Simulation summary

formula & symmetry & system & functional & result \\
\hline
Bi2Sb2S3Te3 & No. 160 & +3% biaxial strain in the (001) plane, other dimensions held & hybrid DFT (HSE06) & calculated band gap 0.56 eV \\
CdHgSTe & Pmm2 & - & DFT-PBE & unit cell dimension a 4.465 Å; unit-cell parameter b 4.475 Å; lattice constant c 12.49 Å; mass per unit volume 6.288 g/cm³; mean NN distance 2.701 Å; shortest S–neighbor distance in the first coordination shell 2.602 Å \\